Simulation summary

A surface Co atom (bonded to 9 Co, and to S of the adsorbate; 0.1 Å above the adsorbate-free surface's top heavy atom; one of 3 alike) beside reacted COS (split into CO (on Co) and S (on Co)) on pristine cobalt (0001) substrate (coverage = 1.19/nm2) was studied in RPBE ΔSCF on r2SCAN+rVV10 geometries (remark: its lab check passed, but had no case like this; other products may be lower; about the mean of a spin-split line), where its binding energy offset of the cobalt 2p3/2 photoemission peak from the substrate's own peak equals -0.09 eV. Within r2SCAN ΔSCF on r2SCAN+rVV10 geometries, a Co atom (bonded to 7 C, and to Al of the surface) of intact adsorbed CoCp(CO)2 on pristine AlN(10-10) (coverage = 1.08/nm2) (remark: not checked against measurements; less sure for a transition metal in a compound) is found to have a core-level Co 2p3/2 binding-energy shift relative to Co bonded to 7 C in gaseous CoCp(CO)2 of -0.85 eV, an initial-state part of the Co 2p3/2 shift (relative to Co bonded to 7 C in gaseous CoCp(CO)2) of 0.71 eV and a final-state (screening) part of the Co 2p3/2 shift (relative to Co bonded to 7 C in gaseous CoCp(CO)2) of -1.56 eV. Within PBEsol ΔSCF on r2SCAN+rVV10 geometries, a Co atom (in C11H10Co2O5; bonded to 4 C, and to 2 Pt of the surface) of the adsorbed product of the step CCTBA → CO* + C11H10Co2O5* (CCTBA dissociates at its Co-C bond) on pristine platinum (111) substrate (coverage = 0.94/nm2) (remark: not checked against measurements; the program warned about the relaxation's electronic state; the product may have lower forms; less sure for a transition metal in a compound) is found to have a core-level Co 2p3/2 binding-energy shift (relative to Co bonded to 5 C and Co in gaseous CCTBA, after adding the adsorbate-free surface's work function) of -2.10 eV.